Hg2GeSiP4 (I-4) | derived from HSE06, and from the study of doping limits (r2SCAN+rVV10, against HSE06's band edges) | span between the two doping limits 1.11 eV
Mg4Ti5NbO16 (P1) | r2SCANh | formation energy -3.17 eV/atom
MnSb3 (Im-3), (211) surface | r²SCAN | work function 4.51 eV
Mg2Co3O8 (C2/m) | r²SCAN (remark: the magnetic order is undecided) | net magnetic moment 0.23 μB/atom
Mg8Cd23SnSe32 (P-42m) | HSEsol | calculated band gap with spin-orbit coupling 0.92 eV | density 5.09 g/cm³ | energy above competing phases 26 meV/atom
Ga8RuTa7F48 (P1) | r²SCAN | density 4.66 g/cm³ | energy above competing phases 164 meV/atom | cohesive energy 4.91 eV/atom
Er2MgSe4 (Pnma) | r2SCAN+rVV10 | density 5.93 g/cm³ | energy above competing phases 28 meV/atom
Li60Ta11AsO60 (C2/m) | r²SCAN | volume 9.6 Å³/atom
Ti3O4 (I4/mmm), (100) surface, slab: large | the study of adsorption in BEEF-vdW (on RPBE's structures) | spread of the adsorption energy of H over BEEF-vdW's ensemble 0.15 eV
orthorhombic bismuth trifluoride | r²SCAN | elongation of the equilibrium shape 1.017 | flatness of the equilibrium shape 1.12 | share of the equilibrium shape on its main form of face 33 % | mean surface energy of the equilibrium shape 0.46 J/m² | formation energy of a 5 nm particle -2.562 eV per atom | sphericity of the equilibrium shape 0.95
HfPd5(010) slab (Cmmm) | r²SCAN | adsorption energy of whole H2O in r2SCAN -0.34 eV
Ga2GeTe (I-42d) | r2SCAN+rVV10 | volume 26.1 Å³/atom